Calculated properties

Q: What does optB88-vdW//rev-vdW-DF2 give for the reaction CH3NC* + O* → CH2NC* + OH* on Mo(111) (remark: the same calculation in rev-vdW-DF2 missed its lab check)?
A: The barrier height from the separately adsorbed reactants is 1.37 eV.

Q: What does optB88-vdW//rev-vdW-DF2 give for the reaction Ru(Me-amd)2* + O* → Ru(CH3NC(CH3)NCH2)(Me-amd)* + OH* on Ru(0001) (Me-amd: N,N'-dimethylacetamidinate) (remark: the same calculation in rev-vdW-DF2 missed its lab check)?
A: The barrier height from the separately adsorbed reactants is 1.55 eV.